Computed values

KGaGeBrCl5 (space group P1) was studied in DFT-LDA (remark: doubtful: it relaxed to a cell whose proportions differ from the given one's by over 8%), where its theoretical smallest direct gap equals 2.771 eV.

Experiment gives unstrained CdSe (P63mc) a band gap of 1.7 eV (300 K). wurtzite CdSe (space group P63mc, hexagonal) (+2% (10-10) biaxial strain, out-of-plane dimension fixed) was studied in DFT (PBEsol), where its theoretical smallest direct gap equals 0.407 eV.

rhombohedral Cd2Sc3InO8 (space group R-3m, rhombohedral) was studied in revM11, where its theoretical smallest direct gap equals 9.685 eV.

monoclinic Pb3SnS4 (space group C2/m, monoclinic) (+1.5% (001) biaxial strain, out-of-plane dimension fixed) was studied in DFT (PBEsol) (remark: doubtful: the gap is so narrow that the bands may be crossed or inverted), where its theoretical smallest direct gap equals 0.149 eV.

Within HSE06 hybrid DFT, orthorhombic BaMgC4 (space group Cmmm, orthorhombic) (lattice parameters set to CaMgC4 values) is found to have a theoretical smallest direct gap of 2.312 eV.

chalcopyrite ZnSnN2 (+1% (001) biaxial strain, out-of-plane dimension fixed) was studied in M06-SX, where its theoretical smallest direct gap equals 1.534 eV, its ΔE vs. the undeformed cell equals 1.618 meV per atom and its mean in-plane normal stress in the tension-positive convention equals 3.214 GPa.

rhombohedral KLaSTe (space group R3m, rhombohedral) was studied in r2SCAN meta-GGA, where its theoretical smallest direct gap equals 2.533 eV.

Within DD-RSH-CAM, PdSeO4 (space group C2/c) (+3.6% uniaxial strain along [100], other dimensions held) is found to have a theoretical smallest direct gap of 5.556 eV.